{"formula": "(010)-oriented Al3Zr2 surface", "sg": "Fdd2", "xc": "r²SCAN", "E_vac − EF [eV]": 3.8}
{"formula": "W2N3", "sg": "Cm", "xc": "r²SCAN", "shear modulus of elasticity [GPa]": 197, "Young's modulus (Y) [GPa]": 481}
{"formula": "K3MoO4", "sg": "Pmn21", "xc": "r²SCANh", "remark": "the magnetic order is undecided", "net magnetization [Bohr magnetons per atom]": 0.0}
{"formula": "CoTcTi2", "sg": "Fm-3m", "xc": "r²SCAN", "volumetric mass density [g cm⁻³]": 7.54, "energy above the convex hull of competing phases [meV atom⁻¹]": -38, "atomisation energy per atom [eV per atom]": 5.60, "D(EF) [per eV per atom]": 0.32}
{"formula": "AlNaK2As2", "sg": "Ibam", "xc": "r²SCAN+rVV10", "formation enthalpy [eV per atom]": -0.7}
{"formula": "ScTl3Se3", "sg": "P21/m", "xc": "r²SCAN", "r2SCAN high-frequency relative permittivity": 9.15}
{"formula": "InS", "sg": "P63/mmc", "xc": "AMSET without the carriers' screening of phonons (r²SCAN's bands fitted to HSE06's, with spin-orbit coupling)", "fraction of electron scattering due to polar phonons in the pure crystal at 600 K [%]": 96, "best-to-worst-axis S²σ ratio at 600 K from AMSET, at the electron concentration that maximizes the best-axis S²σ": 1.2, "n-type PF_max at 600 K (AMSET, best axis) [μW/(cm K²)]": 6.0, "electrical conductivity at an electron concentration of 10¹⁹ cm⁻³ and 600 K (AMSET) [S/cm]": 141, "electron mobility at n = 10¹⁹ cm⁻³ and 600 K (AMSET) [cm2/V·s]": 88}
{"formula": "tetragonal CaTiO3", "sg": "I4/mcm", "xc": "HSE06, of the electrons alone, at long wavelengths", "optical anisotropy Δn": 0.014, "n": 2.244, "observed": "CaTiO3 (perovskite, Pnma): size of the birefringence 0.017 (at 589 nm); CaTiO3 (perovskite, optically isometric): refractive index 2.38 (at 589 nm, stabilised by a few per cent calcium aluminate in solid solution)"}